Formula & Space group & System & Functional & Energy of formation [eV] \\
\hline
GeSi2 & P2/m & neutral Ge vacancy (site 1 of 2), 48-atom cell, Ge-rich & SevenNet-0 (machine-learned potential) & 2.19 \\